DFT results

With AM05, we obtain for the TaWCo₄ (101̄0) surface in P3̄m1 (8.1 Å film) (remark: doubtful: it includes the strain energy of another functional's geometry) a surface energy of 3.5 J/m2.
With LDA, we obtain for a Pt-for-Pd substitution (4-fold site) in palladium silicide in P31m (1 in 18) a density of states within about 0.4 eV of the Fermi level of 0.228 states/eV per atom.